DFT results

low-density a-InGaZnO4 model with ρ = 5.53 g·cm⁻³, O atom (bonded to 3 In and 1 Zn; 2.70 Å from the defect) at an O vacancy holding one H (charge -1; as H on metal; the missing O was bonded to 4 In; nearest metals In at 1.9 Å, In at 2.0 Å, In at 2.5 Å, In at 2.7 Å and Ga at 3.6 Å) | r2SCAN (remark: such values missed their lab check; a learned potential made the glass; metals trap two of the electrons, and in HSE06 such forms are almost never as stable as charge +1; includes a lasting rearrangement of the glass) | ¹⁷O quadrupolar coupling constant C_Q 0.72 MHz | ηQ 0.52